Calculated properties

Compound  Symmetry  System  Method  Unit-cell parameter a [Å]  Unit cell dimension c [Å]  Average distance from the dopant site to its 6 nearest neighbors [Å]  Atomic volume change ΔΩ/Ω$_0$ [%]
Ge$_2$As$_2$Te$_5$  P$\bar{3}$m1  $\mathrm{Bi_{Ge}}$, 1/8 substitution  rev-vdW-DF2  4.193  16.49  3.103  1.006